{"compound": "Mn4RhCo3", "space_group": "I4/mmm", "system": "(100) surface, 4.0 Å film", "method": "r²SCAN", "work function [eV]": 3.91}
{"compound": "PdAu4Ag3", "system": "(100) thin film, t_film ≈ 10 Å, surface ∥ parent {110}_tet, Cu replacing the outermost Ag", "method": "GGA-PBEsol", "work function [eV]": 5.04}